DFT results

| Crystal | System | Functional | Remark | Result |
|---|---|---|---|---|
| CH3CHNCH3 on the Al/Cu-terminated η2-CuAl(001) surface, with a the longest and b the shortest cell axis | - | detailed balance with unit sticking on optB88-vdW//rev-vdW-DF2 | the same calculation in rev-vdW-DF2 missed its lab check on binding energies | log10 of the rate constant for desorption in s⁻¹ at 200 °C -1.8; log10 of the rate constant for desorption in s⁻¹ at 300 °C 1.7; log10 of the rate constant for desorption in s⁻¹ at 400 °C 4.1 |
| TiN(111), with a full layer of NH in the places of the next N | surface N atom (bonded to H and 3 Ti, and to B of the adsorbate; donating 2 H bonds to N; 0.2 Å above the adsorbate-free surface's top heavy atom) beside intact adsorbed BF3, coverage 1.08 per nm² | RPBE ΔSCF on r²SCAN+rVV10 geometries | its lab check passed, but had no case like this; an idealized termination | N 1s core-level binding energy relative to EF (calibrated against one experimental peak) 397.12 eV; N 1s BE shift from the substrate signal -0.10 eV |
| amorphous ternary oxide containing gallium and zinc in a mole ratio of 1 to 5 | Zn atom (bonded to 3 O; to 4 O without the defect; 3.98 Å from the defect) at interstitial H (charge +1; as a hydroxyl; nearest metals Zn at 2.4 Å, Zn at 2.5 Å, Zn at 2.6 Å, Zn at 2.6 Å and Ga at 2.8 Å) | HSE06 on r²SCAN geometries | such values missed their lab check; a learned potential made the glass | nuclear quadrupole coupling constant C_Q of ⁶⁷Zn 49.2 MHz |
| isolated W atom adsorbed on Rh(111) covered by two pseudomorphic Cu overlayers | - | transition-state theory on RPBE | not checked against measurements; the adatom is metastable, as it's lower once it enters or rearranges the surface; it's partly embedded in the top layer; functionals disagree on its spin; the added element's arrangement is assumed; the prefactor is assumed, and may be tenfold off | surface exchange rate per path for the adatom at 25 °C 3.2e+08 s⁻¹; surface exchange rate per path for the adatom at 100 °C 2.9e+09 s⁻¹; surface exchange rate per path for the adatom at 250 °C 3.9e+10 s⁻¹; surface exchange rate per path for the adatom at 400 °C 1.8e+11 s⁻¹ |